crystal, symmetry, functional, result
Zr4ZnGaN2, P-6m2, r2SCAN, ρλ product along the least favorable axis 29.1 ×10⁻¹⁶ Ω m²
Nb₆RuIr₅, C2/m, r2SCAN, density of states at the Fermi energy including spin-orbit interaction 0.86 per eV per atom; atomization energy per atom with SOC 6.86 eV/atom